First-principles data

TaRhPt2 (I4/mmm) was studied in r2SCAN, where its L* equals 77, its CIELAB a* equals -2, its CIE b* equals -5 and its colour coordinate C* (CIELAB) equals 5.